Within optB88-vdW//rev-vdW-DF2, the surface reaction Mo(CH2CHCH2)_ads → Mo(CH2CCH2)_ads + H_ads on single-crystal Mo(111) (remark: this method puts whole depositions too far uphill) is found to have an energy of reaction with all species adsorbed separately of 0.02 eV.
Within r2SCAN, the 36 In atoms in amorphous In-Ga oxide (In:Ga = 1:1) (defect-free, quenched sample 3) (remark: such values missed their lab check, which had only other elements; a learned potential made the glass) is found to have a mean absolute ¹¹⁵In quadrupolar coupling constant C_Q over all sites of 212 MHz, a mean absolute ¹¹⁵In C_Q of the 15 InO5 sites of 259 MHz and a mean absolute ¹¹⁵In C_Q of the 21 InO6 sites of 179 MHz.
V_O in a-In-Ga-Zn-O (In:Ga:Zn = 1:1:4) (number of atoms: 156, sample index: 2) was studied in DD-PBE0 + transition-state theory with r2SCAN prefactors (remark: a learned potential made the glass; not checked against measurements; corrected for the glass's own relaxation), where its log₁₀(D / cm² s⁻¹) at 400 °C for EF = E_CBM, including trapping at q = 0 equals -11.0.
A Ni_i center in monoclinic ScAl7N8 [Cm, monoclinic] (atomically ordered alloy) was studied in r2SCAN (remark: a lower state may be missing), where its Ni site-projected magnetic moment inside the PAW augmentation sphere, defect charge +3 equals 0.69 Bohr magnetons, its Ni site-projected magnetic moment inside the PAW augmentation sphere, defect charge +2 equals 1.34 Bohr magnetons, its Ni site-projected magnetic moment inside the PAW augmentation sphere, defect charge +1 equals 0.81 Bohr magnetons and its Ni site-projected magnetic moment inside the PAW augmentation sphere, defect charge -1 equals 0.16 Bohr magnetons.
a free-standing (010) film of 2 cation layers cut from non-polar orthorhombic (Pbcn) Hf0.5Zr0.5O2 (indexed on a 4.9 × 5.7 × 5.2 Å cell, Hf and Zr in alternate planes, bare) was studied in r2SCAN on r2SCAN+rVV10 geometries (remark: not checked against measurements; it may have no barrier to the lower form; only metastable), where its surface energy per unit area (mean of both faces) equals 2.52 J m-2, its ΔE vs. bulk monoclinic (P21/c) equals 2132.9 meV per cation and its absolute difference in E_vac between the top and bottom surfaces equals 0.28 eV.
Within PBEsol + non-self-consistent spin-orbit coupling, a free-standing 1.36 nm thick (111) film of Pt [Fm-3m] (6 atomic layers, 300 K, current along [10-1]) (remark: not checked against measurements) is found to have a Sharvin conductance per unit width of 26.8 G₀/nm, a ballistic conductance per unit cross-sectional area of 1.53 ×10¹⁵ S/m², a ballistic G/A as a fraction of the bulk value of 0.869 and a fraction of bulk conductivity at the same constant scattering time of 0.750.
A Ti_In center in rhombohedral ZnInGaO4 (indium gallium zinc oxide) [R3m, rhombohedral] (ordered cell, q = +1, no phonon-electron scattering, n_def = 1e20 cm⁻³, isotropic average) was studied in HSE06 (partly with r2SCAN force constants) + T-matrix and Boltzmann transport (remark: the same calculation in r2SCAN missed its lab check on dopants that give free carriers; the defect's scattering is probably a little low; the change in the bonds probably reaches beyond the atoms calculated; the real, disordered material conducts heat much less well), where its lattice thermal conductivity at 300 K with a boundary scattering length of 20 nm equals 5.35 W/(m·K), its lattice thermal conductivity at 300 K with a boundary scattering length of 100 nm equals 9.32 W/(m·K) and its lattice thermal conductivity at 300 K with a boundary scattering length of 1000 nm equals 15.7 W/(m·K).
Within ωB97X-D3(BJ), gaseous GaCp (name: (cyclopentadienyl)gallium) is found to have a zero-point energy of 2.277 eV.
Within transition-state theory on r2SCAN+rVV10, the reaction [C4H9S]* + Ru(dmbd)(CO)3 → [C4H9S]Ru(dmbd)(CO)2* + CO (Ru(dmbd)(CO)3 = tricarbonyl(2,3-dimethylbutadiene)ruthenium) at a full inhibitor layer of butanethiol (bound by BuSH → C4H9S* + ½ H2; 5.7 per nm²) on clean Ru(0001) surface (at a gas pressure of 10 Pa, in a 1.57 nm² simulation cell) (remark: not checked against measurements; from a constrained structure, not a true saddle; the final products' energy is unknown; with estimated vibrations) is found to have a base-10 logarithm of the per-site net rate in s⁻¹ at 150 °C, assuming no competing reactions of -73.7, a base-10 logarithm of the per-site net rate in s⁻¹ at 250 °C, assuming no competing reactions of -60.2 and a base-10 logarithm of the per-site net rate in s⁻¹ at 350 °C, assuming no competing reactions of -50.9.
gaseous EtC≡CEt (name: 3-hexyne) was studied in binary-encounter-Bethe (BEB) theory on Hartree-Fock orbitals with an ωB97M-V threshold (remark: not checked against measurements), where its E(σ_max) for electron-impact ionization equals 74 eV.
Within r2SCAN+rVV10, the reaction [C4H9S]* + HfCl4 → Cl* + [C4H9S]HfCl3 at a full inhibitor layer of butanethiol (bound by BuSH + OH* → C4H9S* + H2O; 5.7 per nm²), less one molecule per cell, on native cobalt oxide, modelled as wurtzite CoO(0001) with 5.7 bridging OH/nm² (1.40 nm² of surface per supercell) (remark: not checked against measurements; from a constrained structure, not a true saddle; the constraint may raise the top; the products lie above the transition state) is found to have a transition-state energy relative to the separated reactants of 0.29 eV.
Within scalar-relativistic Hartree-Fock, an isolated pair of neutral Ni and Se atoms (lowest electronic state found, head-on collision, by centre-of-mass energy) (remark: not checked against measurements) is found to have a distance of closest approach at 1 eV of 1.894 angstrom, a distance of closest approach at 3 eV of 1.756 angstrom, a distance of closest approach at 10 eV of 1.517 angstrom, a distance of closest approach at 30 eV of 1.268 angstrom, a distance of closest approach at 100 eV of 1.004 angstrom and a distance of closest approach at 300 eV of 0.793 angstrom.
Within CCSD(T)//ωB97X-D3(BJ), the gas-phase dissociative electron attachment e⁻ + CuHF → CuH + F⁻ (remark: not checked against measurements) is found to have a 0 K thermochemical limit for the reaction of -0.02 eV.
Within ωB97X-D3(BJ), the prereaction complex for MoO2Cl2(g) + C6H5OH(g) → MoO2(OC6H5)Cl(g) + HCl(g) (singlet; second reactant: a molecular model of a phenolic hydroxyl; surface modeled: an oxidised carbon mask, or a resist) is found to have a distance between the H and Cl atoms that become bonded in the reaction of 2.66 angstrom and a H–Cl Mayer BO (bond made in the reaction) of 0.00.
Within r2SCAN on r2SCAN+rVV10 geometries, a C atom (in C12H33HfN4; bonded to 3 H and C; C-C 1.51 Å) of reacted Hf(NEtMe)4 (turned into C12H33HfN4 (with H from the slab, on O)) on α-quartz SiO2(0001) with 9.7 geminal silanols per nm² (coverage 0.70 per nm²) (remark: other products may be lower) is found to have a Bader atomic charge q(C) in the electronic ground state of 0.00 e, a final-state partial charge on C from Bader analysis, including the charge of the core hole of -1.11 e and an increase in the adsorbate's Bader electron population with the core hole (an overestimate of the charge transfer) of 0.06.
Within HSE06 on r2SCAN geometries, a Ga atom (bonded to 5 O at 1.86 to 2.02 Å) in amorphous Ga2O3 (defect-free, quenched sample 1) (remark: such values missed their lab check; a learned potential made the glass) is found to have a ⁷¹Ga quadrupole coupling constant (C_Q) of -9.3 MHz.